| Crystal | Symmetry | Functional | Remark | Formation energy [eV/atom] |
|---|---|---|---|---|
| Li2ScMnSe4 | P2/m | LDA | doubtful: it includes the strain energy of another functional's geometry | -1.09 |
| Cd6S5Se | P31m | mBEEF | doubtful: it includes the strain energy of another functional's geometry | -0.74 |
| Zr4Al5B3 | P-6m2 | TM | - | -0.41 |
| NaCd2InSe2S2 | Fmm2 | rMS-RPBEl | - | -0.68 |
| TiHfMoSi6 | P2 | r2SCAN+SOC | - | -0.47 |
| MnFeInGa | Pmmm | r2SCAN | - | 0.02 |
| BaAu2Si2 | I4/mmm | PBEsol | - | -0.52 |
| SrCd2N2 | P-3m1 | SevenNet-0 (machine-learned potential) | - | -0.03 |
| Cs2PbClI3Br2 | Fmm2 | HSE06 | - | -1.16 |
| YNiSb | F-43m | PBEsol | - | -0.95 |
| Cs4Cu3Ag | Pmm2 | r2SCAN | - | 0.28 |
| Cu2HgSnSe2Te2 | Fmm2 | LDA | doubtful: it includes the strain energy of another functional's geometry | -0.15 |
| Pb3HgS4 | P4/mmm | vdW-DF | - | -0.63 |
| ZnSb2Te | R3m | rVV10 | - | -0.14 |
| Hf8Al3Pb | P422 | PBEsol | - | -0.22 |
| RbMgInCl6 | P312 | PET-OMAD-S (machine-learned potential) | - | -1.63 |
| Pb3Cd2S5 | R-3m | PBEsol | - | -0.55 |
| Cd2MgSeTe2 | Imm2 | PBEsol | - | -0.61 |
| Cd3Be2SeTe4 | I-4m2 | r2SCAN+rVV10 | - | -0.47 |
| Hf2ZrTaTi8 | C2/m | PBEsol | - | 0.03 |
| In4AlGaN6 | Pm | WC | doubtful: it includes the strain energy of another functional's geometry | -0.30 |
| Nb4Ag3 | P6/mmm | MS-PBEl | - | 0.27 |
| Cs6OS2 | P-3m1 | optPBE-vdW | - | -1.17 |
| BaO4 | C2/c | r2SCAN+D3(BJ)-ATM | - | -1.15 |